DFT results

Formula	Space group	System	Theory	Result	experimental value
ordered Ga$_{0.5}$Al$_{0.5}$P	No. 160	-	PBEsol	lattice constant a 3.857 Å; lattice constant c 37.78 Å; D$_{calc}$ 3.247 g/cc; mean nearest-neighbor separation 2.360 Å; shortest Ga–neighbor distance in the first coordination shell 2.353 Å; longest Ga–X distance (X = first-shell neighbor) 2.361 Å	-
orthorhombic perovskite BTO	-	[001] axis strained uniaxially by +0.75%	GW (G0W0@PBEsol)	calculated lowest direct band-gap energy E$_{dir}$ 4.205 eV	unstrained BaTiO3 (tetragonal, P4mm): smallest direct gap = 3.05 eV (single crystal, 298 K, from k^2 extrapolation, optical absorption edge)
cristobalite-like boron phosphate	-	-	PBE+D3(BJ)	m$_e$* 1.41 m_e	-
SiCO$_4$	No. 65	P = 3 GPa	PBE+D3(BJ)	lattice constant a 5.958 Å; lattice constant b 6.182 Å; lattice constant c 2.420 Å; D$_{calc}$ 3.879 g/cc; mean nearest-neighbor separation 1.626 Å; shortest Si–neighbor distance in the first coordination shell 1.671 Å	-